Calculated properties

substitutional zinc (Zn_Hf) near the interface in an amorphous HfO2-on-In3GaZn2O8 stack, both layers amorphous, site in the amorphous In3GaZn2O8 film, 0.1 Å off interface 1, CN = 6 (O) / r2SCAN meta-GGA (remark: one site in one model; involves a charge at which the stack's own anions bond to each other; the same calculation in HSE06 missed its lab check) / effective correlation energy U for defect charge q = -1: -0.35 eV
single-layer WSe2, one impact of a neutral 25 eV Ar atom, normal incidence, impact line 0.51 Å from a top Se atom and 1.48 Å from a W atom 1.7 Å below the top, slab at 0 K, at peak force on the projectile / RPBE on r²SCAN geometries (remark: not checked against measurements; one trajectory, not a mean) / system potential energy measured from that of the unperturbed target and the free projectile: 16.31 eV
Cu(Me-amd) + NH2 → Cu(CH3NC(CH3)NCH2) + NH3 in the gas phase, Me-amd: N,N'-dimethylacetamidinate / r²SCAN-D4//ωB97X-D3(BJ) (remark: the same calculation in ωB97M-V missed its lab check on activation energies; the saddle lies below the separated products) / activation enthalpy at 298 K relative to the separated reactants on the doublet surface: -173.9 kJ/mol
non-crystalline Ga2O3, O atom (neighbours Ga at 1.91 Å (which has 5 O), Ga at 1.92 Å (4 O), Ga at 1.96 Å (4 O); 2.16 Å from the defect) at an O vacancy (charge +2; the missing O was bonded to 3 Ga; nearest metals Ga at 1.9 Å, Ga at 2.4 Å, Ga at 2.7 Å, Ga at 3.0 Å and Ga at 3.2 Å) / HSE06 ΔSCF on r²SCAN geometries (remark: not checked against measurements; a learned potential made the glass; without the cell's charged background, about 0.2 eV higher per unit of positive charge) / O 1s binding energy relative to the average for oxygen in the defect-free film: 0.70 eV